With LAK, we obtain for the KScSe2 (11-20) surface [P-3m1, trigonal] (13.7 Å thick layer) an E_vac − E_VBM of 4.69 eV.
Calculations on the Li2PbGeSe4 (100) surface [I-42m, tetragonal] (10.3 Å thick layer) with r2SCAN yield an E_vac − E_VBM of 6.09 eV.
Calculations on a neutral Te vacancy (next to 3 Sn) in a sheet of SnZnTe2 (36-atom cell) with HISS (remark: doubtful) yield an E_vac − E_VBM of 5.93 eV.
With PBEsol, we obtain for the zinc-blende beryllium monoxide (110) surface (10.8 Å thick layer) an E_vac − E_VBM of 7.26 eV.
Calculations on the In3NP2 (010) surface [Imm2, orthorhombic] (11.9 Å thick layer) with r2SCAN yield an E_vac − E_VBM of 5.43 eV.
Calculations on the CaHgBr2 (11-20) surface [R-3m, rhombohedral] (6.2 Å thick layer) with PBEsol yield an E_vac − E_VBM of 5.43 eV.
Calculations on the Mg3SeTe2 (010) surface [Cc, monoclinic] (6.7 Å thick layer) with HSE06 yield an E_vac − E_VBM of 6.13 eV.
With r2SCAN, we obtain for the (010) surface of LaBrI2 [P21/m] (11.4 Å film) an E_vac − E_VBM of 6.20 eV.
With PBEsol, we obtain for the CdGa2SnO6 (001) surface [C2/c, monoclinic] (5.5 Å thick layer) an E_vac − E_VBM of 6.16 eV.
Calculations on the scheelite-type LiBiF4 (001) surface (8.4 Å thick layer) with HSE06 yield an E_vac − E_VBM of 8.76 eV.
Calculations on the Pb2TaRuO6 (11-20) surface [R-3, rhombohedral] (8.5 Å thick layer) with r2SCAN+rVV10 yield an E_vac − E_VBM of 4.96 eV.
Calculations on a sheet of rhombohedral CrCl3 [R-3] (2 layers) with HSE06 yield an E_vac − E_VBM of 8.27 eV.
With HSE06, we obtain for the SrBiO2Br (010) surface [P2_1/m, monoclinic] (8.5 Å thick layer) an E_vac − E_VBM of 6.35 eV.
With r2SCAN, we obtain for the Cs2TlAs (010) surface [P2_1/m, monoclinic] (5.0 Å thick layer) an E_vac − E_VBM of 1.57 eV.
Calculations on the RbLi2BiCl6 (11-20) surface [R-3, rhombohedral] (9.9 Å thick layer) with HISS yield an E_vac − E_VBM of 8.20 eV.
Calculations on the Rb2ZrCl2I4 (001) surface [C2/m, monoclinic] (6.4 Å thick layer) with MS0 yield an E_vac − E_VBM of 6.14 eV.
With HSE06, we obtain for a sheet of YI3 an E_vac − E_VBM of 6.38 eV.
Calculations on a slab model of the (100) surface of YAl3O6 (film thickness ~10 Å, plane indexed on the ordered lattice, In replacing the outermost Al atoms) with r2SCAN (remark: doubtful: the cells may differ in a second way, such as a distortion that only some of them made, so their differences needn't come from the stated change) yield an E_vac − E_VBM of 5.00 eV.
With TASK, we obtain for the IrSiTe (100) surface [P2_1/c, monoclinic] (5.8 Å thick layer) an E_vac − E_VBM of 5.24 eV.
With r2SCAN+D3(BJ), we obtain for a sheet of PdPS [Pbcn] (1 layer) an E_vac − E_VBM of 5.96 eV.
With LDA, we obtain for a 2D sheet of ZrS2I2 [P-1, triclinic] (1 monolayer) an E_vac − E_VBM of 6.21 eV.
With PBEsol+D3(BJ), we obtain for the MgBi2O4 (010) surface [C2/m, monoclinic] (8.4 Å thick layer) an E_vac − E_VBM of 5.22 eV.
Calculations on a slab model of the (100) surface of K2CdSiTe4 (thickness t ≈ 13 Å (ordered-cell indices)) with PBEsol yield an E_vac − E_VBM of 5.30 eV.
Calculations on the YH2Cl (11-20) surface [P6/mmm, hexagonal] (11.4 Å thick layer) with LDA yield an E_vac − E_VBM of 4.82 eV.
Calculations on the Cs2MnBr6 (111) surface [Fm-3m, cubic] (12.2 Å thick layer) with BLYP yield an E_vac − E_VBM of 5.41 eV.
With HSE06, we obtain for the Ag2GeS3 (001) surface [P2_1/c, monoclinic] (11.7 Å thick layer) an E_vac − E_VBM of 6.23 eV.
With HISS, we obtain for the CaSn2S5 (110) surface [P-1, triclinic] (7.7 Å thick layer) an E_vac − E_VBM of 7.31 eV.
Calculations on the In4NP2As (010) surface [Cm, monoclinic] (10.1 Å thick layer) with r2SCAN+rVV10 yield an E_vac − E_VBM of 5.26 eV.
Calculations on a 2D sheet of Tl4ZrSe4 [C2/m, monoclinic] (1 monolayer) with r2SCAN+rVV10 yield an E_vac − E_VBM of 4.81 eV.
With HSE06, we obtain for the Cd3SeTe2 (010) surface [Cc, monoclinic] (6.7 Å thick layer) an E_vac − E_VBM of 5.78 eV.
Calculations on the barium aluminum sulfide (100) surface [P4/nbm, tetragonal] (3.8 Å thick layer) with r2SCAN yield an E_vac − E_VBM of 6.07 eV.
With HSE06@PBE, we obtain for the NaMgSb (001) surface [P4/nmm, tetragonal] (7.6 Å thick layer) an E_vac − E_VBM of 3.41 eV.